DFT results

Within PBEsol + non-self-consistent spin-orbit coupling on rescaled r2SCAN geometries, a freestanding 1.05-nm-diameter nanowire oriented along the [010] direction of iridium monosilicide in Pnma (longitudinal transport at 300 K, one 20-atom Ir10Si10 unit per period) (remark: not checked against measurements; functionals differ widely on its moments; its moments gain little, and may vanish with more k-points) is found to have a ballistic conductance at E − EF = -0.2 eV of 4.66 G₀, a ballistic conductance at E − EF = -0.1 eV of 4.60 G₀, a ballistic conductance at E − EF = +0.1 eV of 5.68 G₀ and a ballistic conductance at E − EF = +0.2 eV of 6.79 G₀. Within PBEsol on rescaled r2SCAN geometries, a free-standing 1.03 nm diameter [100] nanowire of ZrN in Fm-3m (32 atoms per repeat, as Zr16N16, 300 K, current along the wire) (remark: not checked against measurements) is found to have a conductance in the ballistic limit of 10.5 G₀, a G_ballistic/A of 0.979 ×10¹⁵ S/m², a ballistic conductance per unit area relative to bulk of 0.925 and a conductivity normalised by its bulk value at the same constant τ of 0.553. Within r2SCAN, a free-standing 0.62 nm diameter [100] nanowire of HfN in Fm-3m (12 atoms per repeat, as Hf6N6, 300 K, current along the wire) (remark: not checked against measurements) is found to have a conductance in the ballistic limit of 4.98 G₀, a G_ballistic/A of 1.27 ×10¹⁵ S/m², a ballistic conductance per unit area relative to bulk of 1.18 and a conductivity normalised by its bulk value at the same constant τ of 0.835. Within PBEsol on rescaled r2SCAN geometries, a freestanding 1.94-nm-diameter nanowire oriented along the [110] direction of nickel monoaluminide in Pm-3m (longitudinal transport at 300 K, one 102-atom Al51Ni51 unit per period) (remark: not checked against measurements) is found to have a conductance in the ballistic limit of 22.3 G₀, a G_ballistic/A of 0.585 ×10¹⁵ S/m², a ballistic conductance per unit area relative to bulk of 0.567 and a conductivity normalised by its bulk value at the same constant τ of 0.329. A freestanding 1.33-nm-diameter nanowire oriented along the [110] direction of titanium trialuminide in I4/mmm (D022, Al36Ti12 per repeat unit (48 atoms), T = 300 K, conduction along the nanowire axis) was studied in RPBE on rescaled r2SCAN geometries (remark: not checked against measurements), where its ballistic conductance at E − EF = -0.2 eV equals 5.80 G₀, its ballistic conductance at E − EF = -0.1 eV equals 5.40 G₀, its ballistic conductance at E − EF = +0.1 eV equals 5.10 G₀ and its ballistic conductance at E − EF = +0.2 eV equals 4.02 G₀. A freestanding 1-nm-diameter nanowire oriented along the [0001] direction of rhenium in P6_3/mmc (longitudinal transport at 300 K, 24 atoms per period) was studied in PBEsol + non-self-consistent spin-orbit coupling on rescaled r2SCAN geometries (remark: not checked against measurements), where its ballistic conductance at E − EF = -0.2 eV equals 7.44 G₀, its ballistic conductance at E − EF = -0.1 eV equals 9.64 G₀, its ballistic conductance at E − EF = +0.1 eV equals 9.35 G₀ and its ballistic conductance at E − EF = +0.2 eV equals 9.32 G₀. A freestanding 1.26-nm-diameter nanowire oriented along the [111] direction of titanium nitride in Fm-3m (longitudinal transport at 300 K, one 96-atom Ti48N48 unit per period) was studied in RPBE on rescaled r2SCAN geometries (remark: not checked against measurements), where its conductance in the ballistic limit equals 5.41 G₀, its G_ballistic/A equals 0.331 ×10¹⁵ S/m², its ballistic conductance per unit area relative to bulk equals 0.256, its conductivity normalised by its bulk value at the same constant τ equals 0.0769 and its majority-spin fraction of the ballistic conductance equals 55 %. Within PBEsol + non-self-consistent spin-orbit coupling on rescaled r2SCAN geometries, a free-standing 0.85 nm diameter [001] nanowire of Ta2Si in I4/mcm (18 atoms per repeat, as Ta12Si6, 300 K, current along the wire) (remark: not checked against measurements; functionals differ widely on its moments) is found to have a conductance in the ballistic limit of 2.02 G₀, a G_ballistic/A of 0.276 ×10¹⁵ S/m², a ballistic conductance per unit area relative to bulk of 0.853 and a conductivity normalised by its bulk value at the same constant τ of 0.339. A freestanding 0.87-nm-diameter nanowire oriented along the [100] direction of Ru2Si in Pnma (longitudinal transport at 300 K, one 24-atom Ru16Si8 unit per period) was studied in r2SCAN (remark: not checked against measurements; partly reconstructed from the ideal cut), where its conductance in the ballistic limit equals 2.32 G₀, its G_ballistic/A equals 0.303 ×10¹⁵ S/m², its ballistic conductance per unit area relative to bulk equals 0.605 and its conductivity normalised by its bulk value at the same constant τ equals 0.679. A freestanding 0.87-nm-diameter nanowire oriented along the [111] direction of ruthenium monosilicide in Pm-3m (longitudinal transport at 300 K, one 24-atom Ru12Si12 unit per period) was studied in PBEsol + non-self-consistent spin-orbit coupling on rescaled r2SCAN geometries (remark: not checked against measurements), where its ballistic conductance at E − EF = -0.2 eV equals 5.23 G₀, its ballistic conductance at E − EF = -0.1 eV equals 6.35 G₀, its ballistic conductance at E − EF = +0.1 eV equals 6.54 G₀ and its ballistic conductance at E − EF = +0.2 eV equals 5.60 G₀. A freestanding 0.62-nm-diameter nanowire oriented along the [110] direction of Al2Sc in Fd-3m (longitudinal transport at 300 K, one 9-atom Al6Sc3 unit per period) was studied in r2SCAN (remark: not checked against measurements; magnetic here, unlike the bulk, perhaps spuriously; functionals differ widely on its moments; gapped, so only thermal carriers conduct and the value is very unsure), where its conductance in the ballistic limit equals 0.212 G₀, its G_ballistic/A equals 0.0542 ×10¹⁵ S/m², its ballistic conductance per unit area relative to bulk equals 0.0997 and its conductivity normalised by its bulk value at the same constant τ equals 0.0409. A freestanding 0.97-nm-diameter nanowire oriented along the [110] direction of Al3Hf in I4/mmm (D022, Al18Hf6 per repeat unit (24 atoms), T = 300 K, conduction along the nanowire axis) was studied in PBEsol + non-self-consistent spin-orbit coupling on rescaled r2SCAN geometries (remark: not checked against measurements), where its ballistic conductance at E − EF = -0.2 eV equals 2.67 G₀, its ballistic conductance at E − EF = -0.1 eV equals 3.40 G₀, its ballistic conductance at E − EF = +0.1 eV equals 4.02 G₀ and its ballistic conductance at E − EF = +0.2 eV equals 3.85 G₀.